Simulation summary

formula & space group & theory & resistivity–mean free path product [10⁻¹⁶ Ω m²] & best-axis ρλ product [10⁻¹⁶ Ω m²] & highest ρλ among the transport axes [10⁻¹⁶ Ω m²] & degree of current spin polarization (negative when minority-spin dominated) [%] \\
\hline
TiAl9Cu5S20 & #12 & DFT-r2SCAN & 30.5 & 24.6 & 51.1 & 0.00 \\
VO2 & #164 & DFT-r2SCAN & 27.3 & 18.7 & 373.5 & 100 \\
ThNd7B48 & #221 & DFT-r2SCAN & 17.9 & 17.9 & 17.9 & 0.00 \\
SnGa2MoTa8 & #66 & DFT-r2SCAN & 13.9 & 12.3 & 17.1 & 0.00 \\
La6Sr21O26 & #139 & DFT-r2SCAN & 39.9 & 37.1 & 46.7 & 0.00 \\
Ga5Ta10GeC2 & #38 & DFT-r2SCAN & 28.2 & 21.1 & 34.7 & 0.00 \\
GaFe2As2 & #6 & DFT-r2SCAN & 39.2 & 34.6 & 48.6 & 0.00 \\
Ag2Mn & #71 & DFT-r2SCAN & 10.6 & 10.3 & 11.0 & 52 \\